At the HSE06 hybrid DFT level, GaAl2P3 [P3m1, No. 156] shows a computed band gap of 2.3 eV.

At the HSE06 hybrid DFT level, Mg2HfZrN4 [P2/m, No. 10] (biaxially strained by +2% in the (001) plane) shows a computed band gap of 2.0 eV.

At the HSE06 hybrid DFT level, Zn2SeTe [R3m, No. 160] (R3m-type order, 38% pairs of dissimilar atoms) shows a computed band gap of 1.5 eV. When ZnSe0.5Te0.5 (alloy, F-43m) is measured, the band gap is 2.3 eV.

At the HSE06 hybrid DFT level, Ga2Al2NP3 [Cm, No. 8] (biaxially strained by +2% in the (100) plane) shows a computed band gap of 1.2 eV.

According to HSE03, CrMoN2 [P4/mmm, No. 123] (P = 3 GPa) (remark: doubtful) has a computed band gap of 0.0 eV.

According to HSE06+D3, COS [R3m, No. 160] (P = 0.5 GPa) has a computed band gap of 6.1 eV.

According to r2SCAN meta-GGA, AgMnTiSe4 [Imma] has a computed band gap of 0.0 eV.

At the HISS level, V4Rh4As3P [Pm, No. 6] shows a computed band gap of 0.0 eV.

At the HSE06+D3 level, SiH4 [C2/c] (at 6 GPa) shows a computed band gap of 5.3 eV.

At the GW (G0W0 from HSE06) level, C3H5N9 [P-1, No. 2] (biaxially strained by -1.5% in the (001) plane) shows a computed band gap of 6.7 eV.

At the GW (G0W0 from PBE) level, a two-dimensional crystal of SnInBiTe4 (uniaxially strained by +2% along a shortest lattice vector) shows a computed band gap of 0.5 eV.

According to HSE06 hybrid DFT, CoPd3 [R-3m, No. 166] has a computed band gap of 0.0 eV.